DFT results

- Heusler Cu2TiAl: anisotropic Eliashberg theory in r²SCAN anisotropic Eliashberg T_c (r2SCAN, with any spin-orbit correction) 0.0 K
- monoclinic Nd5AsS5 in C2/m, #12: anisotropic Eliashberg theory in r²SCAN anisotropic Eliashberg T_c (r2SCAN, with any spin-orbit correction) 0.0 K
- tetragonal Zr2Cd3 in I4/mmm, #139, spin-orbit: if heavy: anisotropic Eliashberg theory in r²SCAN anisotropic Eliashberg T_c (r2SCAN, with any spin-orbit correction) 2.8 K
- hexagonal Dy2NiAs2 in P63/mmc, #194: anisotropic Eliashberg theory in r²SCAN anisotropic Eliashberg T_c (r2SCAN, with any spin-orbit correction) 0.0 K
- Ag3Al5 in R3m, spin-orbit: if heavy: anisotropic Eliashberg theory in r²SCAN anisotropic Eliashberg T_c (r2SCAN, with any spin-orbit correction) 0.0 K
- orthorhombic CaPdIn in Pnma, #62: anisotropic Eliashberg theory in r²SCAN anisotropic Eliashberg T_c (r2SCAN, with any spin-orbit correction) 0.0 K